First-principles data

low-density non-crystalline InGaZnO₄ (mass density 5.53 g/cm³), Ga atom (bonded to 4 O; 2.73 Å from the defect) at an O vacancy (charge +2; the missing O was bonded to 1 In, 1 Ga and 1 Zn; nearest metals Zn at 2.4 Å, In at 2.5 Å, Ga at 2.7 Å, Zn at 3.0 Å and In at 3.2 Å) by r²SCAN (remark: such values missed their lab check; a learned potential made the glass) → ⁷¹Ga QCC (C_Q) 19.9 MHz, quadrupolar asymmetry parameter ηQ 0.78